When PbClI [F-43m] is calculated with MACE-MPA-0 (machine-learned potential), the heat of formation is -0.95 eV per atom.
When S2 Se1 Te1 Zn4 [Cm, monoclinic] is calculated with MS2, the heat of formation is -0.62 eV per atom.
We ran PET-OMat-S (machine-learned potential) on TiNb [P3m1] and found that its heat of formation is 0.15 eV per atom.
When Ta<sub>6</sub>PtAl [Pm-3] is calculated with PET-OMat-S (machine-learned potential), the heat of formation is -0.31 eV per atom.